DFT results

* solid Nd(C5H4SiMe3)3 (C5H4SiMe3 has SMILES C[Si](C)(C)c1cc[cH-]c1), molecular solid, Pbca (No. 61), 8 formula units per unit cell: r2SCAN-D4//rev-vdW-DF2 (remark: the same calculation in rev-vdW-DF2 missed its lab check on differences between like compounds) ΔE_sub (static, no vibrations) 128.9 kJ mol⁻¹, subl. enthalpy (298 K, ΔE_static − 2RT approximation) 124.0 kJ mol⁻¹, DFT-D4 dispersion term in the electronic sublimation energy 95.0 kJ mol⁻¹
* hydroxylated α-Al2O3(0001), with 15.3 bridging OH per nm², reaction O-H* + O-SiH2Cl* → (O)2SiH2* + HCl (later ligand exchange; following O-H* + SiH2Cl2 → O-SiH2Cl* + HCl; the grafted Si is bonded to one O of the surface), 1.37 nm² cell: ωB97M-V//r2SCAN+rVV10 (remark: r2SCAN+rVV10 missed its lab check on barriers) ΔE‡ (largest minimum-to-saddle-point energy rise) 0.57 eV
* monoclinic zirconium(IV) oxide, Nb–Y complex (Nb_Zr–Y_Zr), charge +1, spin 1/2, about C1 symmetry, nucleus: Zr with 7 O at 2.07 to 2.19 Å, 2.19 Å from the atom with the most spin: DD-PBE0 on HSE06 geometries (remark: the isotropic part lacks core polarization) anisotropic component (A∥ − A_iso)/2 of the ⁹¹Zr hyperfine tensor 0.52 MHz
* bare monoclinic HfO2(-111), N atom (bonded to 2 C and Sn; one of 2 alike) of intact adsorbed Sn(NMe2)4, coverage 0.76 per nm²: r2SCAN ΔSCF on r2SCAN+rVV10 geometries (remark: its lab check passed, but had no case like this) binding energy Eb of the nitrogen 1s level with respect to the vacuum level of the surface without adsorbates (calibrated to one measured line) 402.44 eV